Computed values

Q: What does DFT-r2SCAN give for an O atom (bonded to 2 In and 1 Ga; 2.65 Å from the defect) at interstitial H (charge +1; as a hydroxyl; nearest metals Ga at 2.3 Å, Ga at 2.4 Å, In at 2.8 Å, Ga at 3.0 Å and Ga at 3.0 Å) in amorphous InGaO_x (In/Ga = 1/2) (remark: not checked against measurements; a learned potential made the glass; without the cell's charged background, about 0.2 eV higher per unit of positive charge; with the core hole its sign may differ)?
A: The initial-state oxygen 1s core-electron binding energy minus its mean value in the film without defects is -0.07 eV and the initial-state contribution to the O 1s binding energy shift, referenced to the same atom with no defect present is 0.13 eV.

Task: estimate the DFT-r2SCAN result for an O atom (bonded to 2 Ga and 1 Zn; 3.00 Å from the defect) at an O vacancy holding one H (charge +1; as H on metal; the missing O was bonded to 1 In, 2 Ga and 1 Zn; nearest metals Ga at 1.8 Å, Zn at 2.1 Å, Ga at 2.3 Å, In at 2.4 Å and Ga at 3.5 Å) in amorphous In-Ga-Zn-O (In:Ga:Zn = 1:4:1) (remark: not checked against measurements; a learned potential made the glass; without the cell's charged background, about 0.2 eV higher per unit of positive charge; with the core hole its sign may differ).
Answer: initial-state oxygen 1s core-electron binding energy minus its mean value in the film without defects -0.21 eV and initial-state contribution to the O 1s binding energy shift, referenced to the same atom with no defect present 0.04 eV

Task: estimate the DFT-r2SCAN result for an O atom (bonded to 2 Ga and 1 Zn; 2.97 Å from the defect) at interstitial H (charge -1; as a hydroxyl; nearest metals Ga at 2.4 Å, Ga at 2.5 Å, Ga at 2.6 Å, Ga at 2.6 Å and Ga at 2.9 Å) in amorphous GaZnO_x (Ga/Zn = 5/1) (remark: not checked against measurements; a learned potential made the glass; metals trap two of the electrons; includes a lasting rearrangement of the glass; without the cell's charged background, about 0.2 eV higher per unit of positive charge; with the core hole its sign may differ).
Answer: initial-state oxygen 1s core-electron binding energy minus its mean value in the film without defects -0.02 eV and initial-state contribution to the O 1s binding energy shift, referenced to the same atom with no defect present -0.21 eV

Task: estimate the DFT-r2SCAN result for an O atom (bonded to 3 Ga; to 4 Ga without the defect; 3.64 Å from the defect) at an O vacancy holding one H (charge +1; as H on metal; the missing O was bonded to 1 In and 2 Ga; nearest metals Ga at 1.7 Å, In at 2.2 Å, Ga at 2.8 Å, Ga at 3.0 Å and Ga at 3.3 Å) in amorphous InGaO_x (In/Ga = 1/5) (remark: not checked against measurements; a learned potential made the glass; includes a lasting rearrangement of the glass; without the cell's charged background, about 0.2 eV higher per unit of positive charge; with the core hole its sign may differ).
Answer: initial-state oxygen 1s core-electron binding energy minus its mean value in the film without defects 0.30 eV and initial-state contribution to the O 1s binding energy shift, referenced to the same atom with no defect present -0.13 eV

Task: estimate the DFT-r2SCAN result for an O atom (bonded to 4 Zn; 3.17 Å from the defect) at an O vacancy (charge +2; the missing O was bonded to 2 Ga and 1 Zn; nearest metals Zn at 2.8 Å, Ga at 2.9 Å, Ga at 3.0 Å, Zn at 3.0 Å and Ga at 3.3 Å) in amorphous GaZnO_x (Ga/Zn = 1/2) (remark: not checked against measurements; a learned potential made the glass; includes a lasting rearrangement of the glass; without the cell's charged background, about 0.2 eV higher per unit of positive charge; with the core hole its sign may differ).
Answer: initial-state oxygen 1s core-electron binding energy minus its mean value in the film without defects -0.17 eV and initial-state contribution to the O 1s binding energy shift, referenced to the same atom with no defect present 0.54 eV

Task: estimate the DFT-r2SCAN result for an O atom (bonded to 4 In; 3.67 Å from the defect) at interstitial H (charge +1; as a hydroxyl; nearest metals Ga at 2.3 Å, Zn at 2.5 Å, Ga at 2.7 Å, In at 2.7 Å and Ga at 3.0 Å) in amorphous In-Ga-Zn-O (In:Ga:Zn = 3:2:1) (remark: not checked against measurements; a learned potential made the glass; without the cell's charged background, about 0.2 eV higher per unit of positive charge; with the core hole its sign may differ).
Answer: initial-state oxygen 1s core-electron binding energy minus its mean value in the film without defects -0.68 eV and initial-state contribution to the O 1s binding energy shift, referenced to the same atom with no defect present -0.08 eV